Computed values

A neutral phosphorus antisite on the iridium site in IrPTe in P213 (24-atom cell, from the pure elements) was studied in hybrid DFT (HSE06) (remark: doubtful: it includes the strain energy of another functional's geometry), where its formation energy equals 4.02 eV.